Calculated properties

* Sn3Mn4Sr4Ge (I4mm, no. 107): r2SCAN meta-GGA (remark: not the ground state) lowest optical phonon at the zone centre (negative if imaginary) 50.09 cm⁻¹